Computed values

- β-BeO, under biaxial strain of +1% in the (001) plane: PBEsol E_strain 1.646 meV atom⁻¹, direction-averaged in-plane stress σ_ip (positive for tension) 4.022 GPa
- IrCr₂ [Fd3̄m], under biaxial strain of -0.5% in the (001) plane: PET-OMAD-S (machine-learned potential) E_strain 0.833 meV atom⁻¹, direction-averaged in-plane stress σ_ip (positive for tension) -2.181 GPa
- HfGeN₂O [Cc], under biaxial strain of -1.5% in the (001) plane: PET-MAD-S 1.6+D3(BJ) (machine-learned potential) E_strain 3.286 meV atom⁻¹, direction-averaged in-plane stress σ_ip (positive for tension) -1.920 GPa
- RhTa₅ [Cmmm], +3% strain along [100], no Poisson relaxation: PET-OMAD-S (machine-learned potential) E_strain 11.70 meV atom⁻¹, σ (uniaxial, tension positive) 7.202 GPa
- ilmenite-type MgGeO₃, -1.5% strain along [11̄00], no Poisson relaxation: PBEsol E_strain 2.758 meV atom⁻¹, σ (uniaxial, tension positive) -5.571 GPa
- PuRuB4 [Cmmm], +1% uniaxial strain along [010]: PET-OMat-S (machine-learned potential) (remark: not the ground state) E_strain 1.270 meV atom⁻¹, σ (uniaxial, tension positive) 4.002 GPa
- BiY₂O₂ [I4/mmm], +3.6% strain along [100], no Poisson relaxation: PBEsol (remark: doubtful) E_strain 10.08 meV atom⁻¹
- Cu₂BaO₂ [I4₁/amd], under biaxial strain of +1.5% in the (110) plane: PET-OMAD-S (machine-learned potential) E_strain 2.446 meV atom⁻¹, direction-averaged in-plane stress σ_ip (positive for tension) 1.482 GPa
- WVCN [P3m1], +1.6% axial strain in the [11̄00] direction: MACE-MPA-0 (machine-learned potential) E_strain 2.032 meV atom⁻¹, σ (uniaxial, tension positive) 4.207 GPa
- chalcopyrite GaCuS₂, -2% axial strain in the [110] direction: CHGNet 0.3.0 (machine-learned potential) E_strain 0.813 meV atom⁻¹, σ (uniaxial, tension positive) -0.570 GPa
- CoTi₃Hf₃SeS [P6̄], under biaxial strain of -1.6% in the (0001) plane: PET-OMAD-S (machine-learned potential) E_strain 4.061 meV atom⁻¹, direction-averaged in-plane stress σ_ip (positive for tension) -2.514 GPa
- rock-salt NaF [Fm-3m], -0.8% biaxial strain in the (001) plane: SevenNet-l3i5 (machine-learned potential) E_strain 0.515 meV atom⁻¹, direction-averaged in-plane stress σ_ip (positive for tension) -0.810 GPa
- Al₂In₃PSb₄ [Cm], +4.5% [010]/[001] shear strain: r²SCAN E_strain 4.852 meV atom⁻¹, shearing stress (τ) 1.132 GPa
- LaMg₂As₂ [P3̄m1], under biaxial strain of +3% in the (0001) plane: PBEsol (remark: doubtful) E_strain 13.44 meV atom⁻¹
- La4Y3AlO12 [P-1], +2.4% biaxial strain in the (100) plane: r²SCAN E_strain 10.46 meV atom⁻¹, direction-averaged in-plane stress σ_ip (positive for tension) 4.993 GPa
- Sb₄Te₃ [R3̄m], under biaxial strain of -2.25% in the (0001) plane: rev-vdW-DF2 E_strain 7.487 meV atom⁻¹, direction-averaged in-plane stress σ_ip (positive for tension) -1.672 GPa
- Mo₂La₂C₃ [C2/m], biaxially strained by +3% in the (100) plane, cell otherwise fixed: PBEsol E_strain 22.36 meV atom⁻¹, direction-averaged in-plane stress σ_ip (positive for tension) 7.065 GPa
- In₅CoY [P4/mmm], +2.4% axial strain in the [001] direction: PET-OMat-S (machine-learned potential) E_strain 3.454 meV atom⁻¹, σ (uniaxial, tension positive) 2.058 GPa
- Rh₆TiHf [P4/mmm], under biaxial strain of -2.4% in the (001) plane: PBEsol (remark: doubtful) E_strain 20.25 meV atom⁻¹
- Ga₃In₅As₅Sb₃ [R3m], under biaxial strain of +1.2% in the (0001) plane: r²SCAN E_strain 3.092 meV atom⁻¹, direction-averaged in-plane stress σ_ip (positive for tension) 1.353 GPa
- AlInS₃ [R3c], under biaxial strain of +2% in the (0001) plane: MACE-MPA-0 (machine-learned potential) E_strain 8.009 meV atom⁻¹, direction-averaged in-plane stress σ_ip (positive for tension) 3.141 GPa
- AgC₄N₃ [Ima2], under biaxial strain of +0.8% in the (010) plane: r²SCAN+D3(BJ) E_strain 0.405 meV atom⁻¹, direction-averaged in-plane stress σ_ip (positive for tension) 0.590 GPa
- RuKO₃ [R3̄], biaxially strained by +4.5% in the (0001) plane, cell otherwise fixed: MACE-MPA-0 (machine-learned potential) E_strain 47.50 meV atom⁻¹, direction-averaged in-plane stress σ_ip (positive for tension) 10.15 GPa
- PbTaNbV2O11 [R3m], +2% biaxial strain in the (0001) plane, other dimensions held: r²SCAN E_strain 7.898 meV atom⁻¹, direction-averaged in-plane stress σ_ip (positive for tension) 4.371 GPa